## gas-phase dissociative ionization e⁻ + BMe2(NMe2) → BMe(NMe2) + CH3⁺ + 2 e⁻
CCSD(T)//ωB97X-D3(BJ) results
remark: not checked against measurements
thermochemical onset at 0 K: 14.13 eV

## initial intermediate in aqueous-phase Si–Ge bond breaking by HF in the SiH(SiH3)2–GeH3 cluster model of SiGe, 3 further explicit waters, etchant at 1 mol/L, associative path; at this point: adduct
B3LYP-D4/C-PCM results
Si–Ge distance to the leaving group: 2.579 Å
silicon–fluorine distance in the new bond: 1.871 Å
angle between the newly formed bond and the leaving-group bond: 176 deg

## non-crystalline In–Ga–Zn oxide with [In]:[Ga]:[Zn] = 3:1:2, O atom (bonded to 3 In and 1 Zn; 3.05 Å from the defect) at an O vacancy (charge 0; the missing O was bonded to 3 In; nearest metals In at 1.3 Å, In at 1.9 Å, In at 2.6 Å, In at 3.6 Å and Zn at 3.8 Å)
DFT-r2SCAN results
remark: such values missed their lab check; a learned potential made the glass
C_Q (e²qQ/h) of ¹⁷O: -1.53 MHz
electric field gradient asymmetry parameter: 0.14

## gaseous GeCl4(PMe3)⁻, doublet, anion of: tetrachloro(trimethylphosphine)germanium
ωB97X-D3(BJ) results
widest Cl–Ge–P angle: 179 deg

## the third intermediate in the aqueous cleavage of the Si-N bond of Si(OSiH3)2(NH2)-NHSiH3 (a cluster model of silicon oxynitride) by acid hydrolysis with H3O⁺, 3 further explicit waters, etchant at 1 mol/L, associative path; at this point: adduct
B3LYP-D4/C-PCM results
Si–N distance to the leaving group: 1.966 Å

## wurtzite BeO (P6_3mc, hexagonal), Ta atom occupying a Be lattice site (Ta_Be)
DFT-r2SCAN results
Ta–O nearest-neighbour bond length for charge -1: 2.01 Å
Ta dopant offset from the lattice site at q = -1: 0.54 Å
Ta–O nearest-neighbour bond length for charge -3: 2.00 Å
Ta dopant offset from the lattice site at q = -3: 0.43 Å
Ta–O nearest-neighbour bond length for charge -4: 2.01 Å
Ta dopant offset from the lattice site at q = -4: 0.47 Å

## solid C8H12GeO8 (SMILES CC(=O)[O][Ge]([O]C(C)=O)([O]C(C)=O)[O]C(C)=O), molecular crystal, space group P-421c, 2 formula units per primitive cell, hypothetical packing copied from the Si analogue
r2SCAN-D4//rev-vdW-DF2 results
remark: the same calculation in rev-vdW-DF2 missed its lab check on differences between like compounds; melting and decomposition are ignored
log10 vapour pressure (Pa) at 25 °C: -2.4
log10 vapour pressure (Pa) at 100 °C: 1.3
log10 vapour pressure (Pa) at 150 °C: 3.0
log10 vapour pressure (Pa) at 200 °C: 4.3
T_subl at p_sat = 1 Torr: 397 K

## isolated neutral F–Ar atom pair, lowest electronic state found, relative to the separate atoms
scalar-relativistic CCSD(T) results
remark: not checked against measurements
pair potential V(r) at r = 0.1 Å: 11922.6 eV
pair potential V(r) at r = 0.125 Å: 8370.9 eV
pair potential V(r) at r = 0.15 Å: 6175.7 eV
pair potential V(r) at r = 0.2 Å: 3644.0 eV
pair potential V(r) at r = 0.25 Å: 2292.6 eV
pair potential V(r) at r = 0.3 Å: 1522.1 eV